{"formula": "V3NbCo4", "sg": "I4/mmm", "xc": "SevenNet-0 (machine-learned potential)", "remark": "without LO-TO splitting", "highest zone-center phonon [cm-1]": 234}
{"formula": "Al4Co3Ir", "sg": "P4/mmm", "xc": "DFT (PBEsol)", "remark": "without LO-TO splitting", "highest zone-center phonon [cm-1]": 429}